First-principles data

According to CCSD(T)//ωB97X-D3(BJ), Br atom loss from gaseous CBr₃ to form CBr₂ (remark: not checked against measurements) has a bond dissociation energy at 0 K of 2.22 eV.
At the ωB97M-V//ωB97X-D3(BJ) level, the gas-phase dissociation ZnCl(NEt2) → Zn(NEt2) + Cl (remark: not checked against measurements) shows a bond dissociation energy at 0 K of 4.69 eV.
According to PBE0-D3(BJ)//ωB97X-D3(BJ), the gas-phase dissociation ZrCpCl2 → ZrCpCl + Cl (remark: not checked against measurements) has a bond dissociation energy at 0 K of 5.06 eV.
At the PBE0-D3(BJ)//ωB97X-D3(BJ) level, the reaction SiCl(OH)₂(g) → SiCl(OH)(g) + OH(g) (remark: not checked against measurements) shows a bond dissociation energy at 0 K of 3.47 eV.
At the r²SCAN-D4//ωB97X-D3(BJ) level, the gas-phase dissociation SiMeEt → SiMe + C2H5 (remark: not checked against measurements) shows a bond dissociation energy at 0 K of 2.71 eV.
At the B2GP-PLYP-D3(BJ)//ωB97X-D3(BJ) level, Cl atom loss from gaseous AlCl₃(C₂H₄) to form AlCl₂(C₂H₄) (remark: not checked against measurements) shows a bond dissociation energy at 0 K of 4.41 eV.
At the r²SCAN-D4//ωB97X-D3(BJ) level, the gas-phase dissociation Se(vinyl)Cl → Se(vinyl) + Cl (remark: not checked against measurements) shows a bond dissociation energy at 0 K of 2.54 eV.
According to ωB97M-V//ωB97X-D3(BJ), the gas-phase dissociation GaCl3(NCMe) → GaCl2(NCMe) + Cl (NCMe: acetonitrile) (remark: not checked against measurements) has a bond dissociation energy at 0 K of 4.43 eV.
At the r²SCAN-D4//ωB97X-D3(BJ) level, O atom loss from gaseous SbO₂F to form SbOF (remark: not checked against measurements) shows a bond dissociation energy at 0 K of 2.23 eV.
According to CCSD(T)//ωB97X-D3(BJ), the gas-phase dissociation SiH2(SiMe3) → SiH2 + SiMe3 (remark: not checked against measurements) has a bond dissociation energy at 0 K of 2.53 eV.
At the r²SCAN-D4//ωB97X-D3(BJ) level, the gas-phase dissociation SbO2Cl → SbO2 + Cl (remark: not checked against measurements) shows a bond dissociation energy at 0 K of 2.56 eV.
At the PBE0-D3(BJ)//ωB97X-D3(BJ) level, the gas-phase dissociation GeHMeCl2 → GeMeCl2 + H (remark: not checked against measurements) shows a bond dissociation energy at 0 K of 3.27 eV.
According to ωB97M-V//ωB97X-D3(BJ), I atom loss from gaseous GaHI₂ to form GaHI (remark: not checked against measurements) has a bond dissociation energy at 0 K of 2.94 eV.
According to B2GP-PLYP-D3(BJ)//ωB97X-D3(BJ), F atom loss from gaseous CF₂ClBr to form CFClBr (remark: not checked against measurements) has a bond dissociation energy at 0 K of 4.75 eV.
According to CCSD(T)//ωB97X-D3(BJ), Cl atom loss from gaseous NiCl₂(C₂H₄) to form NiCl(C₂H₄) (remark: not checked against measurements) has a bond dissociation energy at 0 K of 2.50 eV.
According to PBE0-D3(BJ)//ωB97X-D3(BJ), the reaction As(CF₃)₂(g) → As(CF₃)(g) + CF₃(g) (remark: not checked against measurements) has a bond dissociation energy at 0 K of 2.38 eV.